DFT results

compound  symmetry  system  method  density of states within about 0.4 eV of the Fermi energy [states/eV per atom]
Ag5 Au1 In2  No. 55  neutral missing gold atom, 32-atom supercell  r2SCAN+D3(BJ)-ATM  0.286
Ru1 Te2 Zr6  No. 157  bromine on the tellurium site, 1/6 substitution  r2SCAN meta-GGA  0.741
C1 N1 Zr6  No. 163  boron on the nitrogen site, 1/4 substitution  SG4  0.959
Ga8 Rh1 Sc2  No. 123  neutral missing scandium atom, 33-atom supercell  MS-B86bl  0.349